First-principles data

rev-vdW-DF2 predicts that the band of the skeletal bend at C bonded to three C and Ru (mixed with the skeletal bend at Ru bonded to five C and two O; the 4th highest in wavenumber of 4 such; one mode per cell) at the reacting site after the step O-H* + Ru(EtCp)(dmpd) → O-Ru(dmpd)* + EtCpH (dmpd = 2,4-dimethylpentadienyl) on low-cristobalite SiO$_2$(101) (single-silanol coverage: 4.9 nm⁻²) (1.6 nm² supercell) (remark: such values missed their lab check in r2SCAN+rVV10; the product may have lower forms) has a harmonic wavenumber of 423 cm^-1.